Computed values

[HISS+SOC] cubic Au1 Ca1 P1 Sr1 (space group #216): calculated smallest direct gap = 0.778 eV
[rSCAN] trigonal ordered HfS1.5Te0.5 (space group #156): density of states within about 0.2 eV of the Fermi level = 0.200 states/eV per atom
[PET-OMat-S (machine-learned potential)] rhombohedral Be1 Nb3 Ta2 (space group #166): formation energy = 0.17 eV per atom
[r2SCAN meta-GGA] HfSnO4 (space group I-4m2), +0.8% biaxial strain in the (110) plane: strain normal to the (110) plane = -0.978 %
[DFT-LDA] tetragonal Al1 Co2 Cu2 Ru3 (space group #107) (remark: doubtful: it includes the strain energy of another functional's geometry): formation energy = 0.06 eV per atom
[HSE06+D3(BJ)] rhombohedral Se6 Sn2 Zr1 (space group #148): formation energy = -0.73 eV per atom
[PET-OMat-S+D3(BJ) (machine-learned potential)] NaLi2ScP2 (space group P-3m1): lowest optical phonon at the zone centre (negative if imaginary) = 140.8 cm⁻¹
[MACE-MPA-0 (machine-learned potential)] rhombohedral Cd2 Hg1 Mg2 S5 (space group #160): volume = 25.2 Å³ per atom
[GGA-PBEsol] BaAlZn2 (space group Fm-3m): mean Fermi velocity = 8.650 10⁵ m/s, elastic constant C11 = 76.15 GPa, elastic constant C12 = 28.42 GPa, elastic constant C44 = -0.94 GPa, Drude plasma energy (mean over directions) = 5.992 eV, resistivity times mean free path, ρλ (mean over directions) = 11.79 10⁻¹⁶ Ω m²
[GGA-PBEsol] orthorhombic Pt1 Ru1 (space group #51): formation energy = 0.09 eV per atom
[mTASK] In3GaN4 (space group P-4m2): calculated smallest direct gap = 0.563 eV
[HSE06 hybrid DFT] cubic In1 Mg4 Nb1 O8 (space group #216): calculated band gap = 4.79 eV